Computed values

## PdNi₄Cu₄In₃ (#156), at 9 GPa
HSE06 results
electronic DOS in a window of about ±0.4 eV centered on the Fermi energy: 0.325 states/eV per atom

## Lu₅HfN₆ (#12)
MS-B86bl results
electronic DOS in a window of about ±0.4 eV centered on the Fermi energy: 0.111 states/eV per atom